Within GGA-PBE, Pb₂ZrTiO₆ (P4mm, No. 99) is found to have an energy relative to the Pmm2 phase of -7.81 meV atom⁻¹.
Ta₂O₅ (I4/mmm, No. 139) was studied in GGA-PBEsol, where its energy relative to the Pmm2 phase equals 120.2 meV atom⁻¹.